Computed values

According to r2SCAN+rVV10, K5AgO2Se [P4/mmm] has a mean Bader charge (K) of 0.79 e, a mean Bader charge (Ag) of 0.17 e, a mean Bader charge (O) of -1.29 e and a mean Bader charge (Se) of -1.53 e. At the r2SCAN level, SnCuCa2 [P4/mmm, no. 123] shows a mean Bader charge (Ca) of 1.31 e, a mean Bader charge (Cu) of -1.28 e and a mean Bader charge (Sn) of -1.33 e. At the r2SCAN level, Pd4Sr4Si [P42/n, no. 86] shows a mean Bader charge (Sr) of 1.30 e, a mean Bader charge (Pd) of -1.44 e and a mean Bader charge (Si) of 0.58 e. At the r2SCAN level, PtSc2S [Cmcm, no. 63] shows a mean Bader charge (Sc) of 1.68 e, a mean Bader charge (Pt) of -1.82 e and a mean Bader charge (S) of -1.53 e. At the r2SCAN+rVV10 level, ReNa2Br6 [R-3, no. 148] shows a mean Bader charge (Na) of 0.87 e, a mean Bader charge (Re) of 1.49 e and a mean Bader charge (Br) of -0.54 e. According to r2SCAN, IrCoCrW [Pmmm, no. 47] has a mean Bader charge (W) of 0.65 e, a mean Bader charge (Cr) of 0.76 e, a mean Bader charge (Co) of -0.16 e and a mean Bader charge (Ir) of -1.24 e. According to r2SCAN, Ba8Sr2In [P-1] has a mean Bader charge (Ba) of 0.39 e, a mean Bader charge (Sr) of -0.39 e and a mean Bader charge (In) of -2.34 e. According to r2SCAN, Pt8RhV2 [C2/m, no. 12] has a mean Bader charge (V) of 1.38 e, a mean Bader charge (Rh) of 0.21 e and a mean Bader charge (Pt) of -0.37 e. At the r2SCAN+rVV10 level, Bi2InBa [P4/nmm, no. 129] shows a mean Bader charge (Ba) of 1.24 e, a mean Bader charge (In) of 0.05 e and a mean Bader charge (Bi) of -0.64 e. According to r2SCAN, AlNiZr2 [P21/m, no. 11] has a mean Bader charge (Zr) of 1.05 e, a mean Bader charge (Ni) of -1.76 e and a mean Bader charge (Al) of -0.33 e. According to r2SCAN, Yb2OS2 [P21/c, no. 14] has a mean Bader charge (Yb) of 1.96 e, a mean Bader charge (O) of -1.39 e and a mean Bader charge (S) of -1.26 e. According to r2SCAN+rVV10, ScBi3Se6 [P21/m, no. 11] has a mean Bader charge (Bi) of 1.12 e, a mean Bader charge (Sc) of 1.80 e and a mean Bader charge (Se) of -0.86 e. At the r2SCAN+rVV10 level, C13H12O2 [P-1, no. 2] shows a mean Bader charge (C) of 0.08 e, a mean Bader charge (H) of 0.11 e and a mean Bader charge (O) of -1.20 e. At the r2SCAN level, AlGaAu4 [P21/c, no. 14] shows a mean Bader charge (Au) of -0.65 e, a mean Bader charge (Ga) of 0.70 e and a mean Bader charge (Al) of 1.90 e. At the r2SCAN level, ZnZr2As [P21/m, no. 11] shows a mean Bader charge (Zr) of 1.34 e, a mean Bader charge (Zn) of -1.04 e and a mean Bader charge (As) of -1.63 e. According to r2SCAN, ZrTiCu [I4mm] has a mean Bader charge (Zr) of 0.44 e, a mean Bader charge (Ti) of 0.82 e and a mean Bader charge (Cu) of -1.27 e.